DFT results

The reaction aniline → NHPh* + H* (by N-H scission, on the surface's metal atoms) on W(110)-(2×1)-O (0.5 ML, threefold hollow sites) (supercell area 1.13 nm², p_gas = 10 Pa) was studied in transition-state theory on optB88-vdW//r2SCAN+rVV10 (remark: r2SCAN+rVV10 missed its lab check on sticking probabilities; with estimated vibrations), where its Arrhenius E_a of the reaction from the adsorbed state at 250 °C equals 1.01 eV, its log10 k_fwd (k_fwd in s⁻¹, adsorbed reactant) at 250 °C equals 3.0, its log10 k_r (reverse reaction, k_r in s⁻¹) at 250 °C equals -0.9 and its log10 of the reactive sticking probability at 250 °C equals -3.6.
Within transition-state theory on r2SCAN+rVV10, the reaction O-H* + AlMe2(OiPr) → O-AlMe(OiPr)* + CH4 (AlMe2(OiPr) = isopropoxodimethylaluminium) at a full inhibitor layer of aniline (bound by aniline + OH* → C6H6N* + H2O; 4.5 per nm²), less one molecule per cell, on amorphous Al2O3 with 7.2 OH per nm² (1.11 nm² cell, gas at 10 Pa) (remark: not checked against measurements; an unconfirmed saddle; one patch of a glass that a learned potential made; other bonds change too; the slab has a lower form; with estimated vibrations) is found to have an Arrhenius E_a of the reaction from the adsorbed state at 250 °C of 0.54 eV, a log₁₀ of the Arrhenius prefactor for the surface reaction starting from the adsorbed state, in s⁻¹, at 250 °C of 12.5, a log10 k_fwd (k_fwd in s⁻¹, adsorbed reactant) at 250 °C of 7.2, a log10 k_r (reverse reaction, k_r in s⁻¹) at 250 °C of 2.5 and a log10 of the reactive sticking probability at 250 °C of -6.5.